amorphous-phase InGaZnO4, O atom (bonded to 2 Ga and 1 Zn; to 2 Ga and 2 Zn without the defect; 3.36 Å from the defect) at interstitial H (charge +1; as a hydroxyl; nearest metals Ga at 2.4 Å, Ga at 2.7 Å, Zn at 2.7 Å, Ga at 2.8 Å and Ga at 3.2 Å)
functional: DFT (r2SCAN)
remark: not checked against measurements; a learned potential made the glass; includes a lasting rearrangement of the glass; without the cell's charged background, about 0.2 eV higher per unit of positive charge; with the core hole its sign may differ
O 1s binding energy shift in the initial-state approximation, relative to the O mean in the pristine film: -0.20 eV
initial-state O 1s core-level shift (CLS) from the same atom's binding energy in the pristine structure: -0.10 eV